{"formula": "Lu₄FeMg₃", "sg": "P4/mmm, tetragonal", "xc": "r²SCAN", "formation enthalpy [eV per atom]": 0.01}
{"formula": "Fe₄CoGa₅", "sg": "P4/mmm, tetragonal", "case": "+1% (001) biaxial strain", "xc": "GGA-PBEsol", "ε⊥ (normal to the (001) plane) [%]": -1.129}
{"formula": "SnSiO4", "sg": "P321", "xc": "MACE-MPA-0+D3(BJ) (machine-learned potential)", "formation enthalpy [eV per atom]": -2.20}
{"formula": "Ba2GeSe2S2", "sg": "P21/m", "xc": "SevenNet-l3i5 (machine-learned potential)", "cell volume per atom [Å^3/atom]": 30.3}